[r²SCAN] Zn2BeO3 (Imm2, orthorhombic): theoretical band gap = 2.3 eV
[HSE06, as a correction to r2SCAN+rVV10] CdAlSbTe (Pmn2_1, orthorhombic), (010) face: ionisation energy by HSE06 = 5.15 eV, electron affinity by HSE06 at the most stable face = 3.09 eV